{"formula": "β-Si3N4", "sg": "P63/m", "case": "C on Si's site next to C on Si's site, net spin 0 μB at charge 0 and 1 μB at charge -1, in a metastable form at charge 0", "xc": "DD-r2SCAN", "remark": "one charge is never the lowest (negative U); the pair isn't bound at some charges", "transition level ε(0/−) measured from the VBM [eV]": 3.36, "transition level ε(0/−) measured down from the CBM [eV]": 3.59}
{"formula": "zinc telluride", "case": "substitutional platinum impurity at the zinc site (PtZn)", "xc": "HSE06", "remark": "spin-orbit coupling matters here, and is left out; less sure for a partly filled d or f shell", "transition level ε(+/0) measured from the VBM [eV]": 0.17, "transition level ε(+/0) measured down from the CBM [eV]": 2.15, "transition level ε(0/−) measured from the VBM [eV]": 0.97, "transition level ε(0/−) measured down from the CBM [eV]": 1.35, "transition level ε(−/2−) measured from the VBM [eV]": 1.75, "transition level ε(−/2−) measured down from the CBM [eV]": 0.57}
{"formula": "monoclinic zirconium dioxide", "case": "substitutional lead impurity at the zirconium site (PbZr), net spin 1 μB at charge -1 and 0 μB at charge -2", "xc": "HSE06", "remark": "one charge is never the lowest (negative U)", "transition level ε(−/2−) measured from the VBM [eV]": 2.87, "transition level ε(−/2−) measured down from the CBM [eV]": 2.42}
{"formula": "additional indium atom in the amorphous Y2O3 matrix", "case": "mean over cells' lowest sites", "xc": "PBEsol on r2SCAN geometries", "remark": "not checked against measurements; a learned potential made the glass", "transition level ε(3+/+) measured from the VBM [eV]": 1.77, "transition level ε(+/0) measured from the VBM [eV]": 3.35}
{"formula": "gallium(III) arsenide", "case": "substitutional bismuth impurity at the gallium site (BiGa), net spin 1 μB at charge +1 and 0 μB at charge 0", "xc": "HISS", "remark": "this method missed its lab check", "transition level ε(+/0) measured from the VBM [eV]": 0.97, "transition level ε(+/0) measured down from the CBM [eV]": 0.74}
{"formula": "rutile germania", "sg": "P42/mnm", "case": "substitutional zinc impurity at the germanium site (ZnGe), net spin 2 μB at charge 0 and 1 μB at charge -1, in a metastable form at charge 0", "xc": "HSE06", "transition level ε(0/−) measured from the VBM [eV]": 0.34, "transition level ε(0/−) measured down from the CBM [eV]": 3.43}
{"formula": "gallium antimonide", "case": "gallium–gallium defect pair (GaSb–GaSb), in its lowest form at each charge", "xc": "DD-r2SCAN", "remark": "the pair may not be bound; not checked against measurements", "transition level ε(2−/3−) measured from the VBM [eV]": 0.57, "pressure dependence of the (-2/-3) level above EV, d(ET − EV)/dP [meV/GPa]": 14, "pressure coefficient of the energy separation from the (-2/-3) level up to the CBM [meV/GPa]": 131}
{"formula": "luzonite Ga0.75Al0.25As", "case": "boron interstitial defect (B_i), an ordered alloy", "xc": "DD-RSH-CAM", "remark": "a lower state may be missing; this method missed its lab check", "transition level ε(+/−) measured from the VBM [eV]": 1.24, "transition level ε(+/−) measured down from the CBM [eV]": 0.66}